[PBEsol on rescaled r²SCAN geometries] cubic trinickel aluminide (Ni3Al) (space group Pm-3m), V_Al–B complex (remark: not checked against measurements; run without spin, though r2SCAN would give the crystal moments): log₁₀ c_v for 50% B trapping at 100 °C (c_v in vacancies per host atom) = -11.2, log₁₀ c_v for 50% B trapping at 400 °C (c_v in vacancies per host atom) = -7.3, log₁₀ c_v for 50% B trapping at 800 °C (c_v in vacancies per host atom) = -5.5
[PBEsol on rescaled r²SCAN geometries] cubic copper (Cu) (space group Fm-3m), B bound to a monovacancy (remark: not checked against measurements): log₁₀ c_v for 50% B trapping at 100 °C (c_v in vacancies per host atom) = -18.7, log₁₀ c_v for 50% B trapping at 400 °C (c_v in vacancies per host atom) = -11.3, log₁₀ c_v for 50% B trapping at 800 °C (c_v in vacancies per host atom) = -7.9